Computed values

Q: What does PBEsol+D3(BJ) give for AlBP₂ [P3m1] ([112̄0] axis strained uniaxially by +1%)?
A: The ΔE vs. the undeformed cell is 0.837 meV per atom and the uniaxial stress (+ tensile, − compressive) is 1.844 GPa.

Q: What does Stillinger-Weber (force field) give for Zn₅CdS₄Se₂ [P3m1] (+2.25% shear deformation between [112̄0] and [11̄00])?
A: The ΔE vs. the undeformed cell is 1.108 meV per atom and the τ is 0.738 GPa.

Task: estimate the rVV10 result for As₂OSeS [P1] ((010) plane strained biaxially by -2.4%, remaining dimensions unchanged).
Answer: ΔE vs. the undeformed cell 4.579 meV per atom and avg. in-plane stress (+ = tension) -1.502 GPa

Task: estimate the TPSS result for wurtzite InSb (+4.5% shear deformation between [0001] and [11̄00]).
Answer: ΔE vs. the undeformed cell 3.509 meV per atom and τ 0.703 GPa

Q: What does DFT (r2SCAN) give for SnGe4C [I-4m2] (-0.75% biaxial strain in the (001) plane)?
A: The ΔE vs. the undeformed cell is 1.188 meV per atom and the avg. in-plane stress (+ = tension) is -1.085 GPa.

Q: What does DFT (r2SCAN) give for AlBAs₂ [P4̄m2] (under biaxial strain of -1.5% in the (001) plane)?
A: The ΔE vs. the undeformed cell is 4.826 meV per atom and the avg. in-plane stress (+ = tension) is -2.929 GPa.

Task: estimate the CHGNet 0.3.0 (machine-learned potential) result for phase III KNO₃ (under biaxial strain of +0.5% in the (101̄0) plane).
Answer: ΔE vs. the undeformed cell 0.055 meV per atom and avg. in-plane stress (+ = tension) 0.108 GPa

Q: What does PET-OMat-S (machine-learned potential) give for cristobalite-type PNO [I2₁2₁2₁] ([100] axis strained uniaxially by +1.6%)?
A: The ΔE vs. the undeformed cell is 0.944 meV per atom and the uniaxial stress (+ tensile, − compressive) is 1.442 GPa.